DFT results

According to r2SCAN, with independent particles, tetragonal SSb₄Sc₅ (space group I4/mmm) has a film extinction coefficient at 365 nm of 2.14 and a Re(ñ) of the film at 365 nm of 2.64.
At the r2SCAN+rVV10 level, a (0001) slab of hexagonal TeY₂Zn₂ (space group P6̄m2) shows a γ_surf of 1.03 J/m2.
At the TASK level, monoclinic As₃Cd₂PSi₂ (space group C2) shows a calculated E_gap of 1.99 eV.
According to r2SCAN+rVV10, a (010) slab of orthorhombic Ag₂Br₂Cl₂Zn (space group Pmn2₁) has a γ_surf of 0.25 J/m2.
According to Eliashberg theory (on r2SCAN's linear response, with PBEsol's spin-orbit correction), orthorhombic GaHf₃N (space group Cmcm) has a r2SCAN electronic specific heat coefficient γ, including any spin-orbit correction of 8.31 mJ/(mol K²), a superconducting transition temperature from anisotropic Eliashberg theory in r2SCAN, including any correction for spin-orbit coupling of 0.7 K, an electron-phonon mass enhancement parameter λ at the r2SCAN level, after any spin-orbit coupling correction of 0.43, a T_c (iso. Eliashberg, r2SCAN, incl. any SOC correction) of 0.6 K, an intrinsic London penetration depth from r²SCAN, with any correction for spin-orbit coupling of 59 nm and a clean-limit coherence length (r2SCAN, with any SOC correction) of 769 nm.
At the r2SCAN level, Mg2Zr (space group C2/m) shows a total magnetic moment per atom of 0.00 μ_B/atom.
At the r2SCAN+rVV10 level, InGeTe2 (space group R-3m) shows a calculated E_gap of 0.00 eV.
At the HSE06 level, wurtz-stannite Ag₂CdS₄Si shows a κ_L along the highest-κ_L direction (BTE, HSE06, 300 K) of 1.18 W/(m·K).